DFT results

According to PBEsol on HSE06 geometries, a Tc-for-Zr substitution in baddeleyite (ZrO2) (charge -3, spin 1, about C1 symmetry, nucleus: Zr with 7 O at 2.05 to 2.29 Å, 3.19 Å from the atom with the most spin) (remark: not checked against measurements; this charge is never the stable one; the ground state is unsure) has a ⁹¹Zr quadrupole coupling constant C_Q of -25.8 MHz.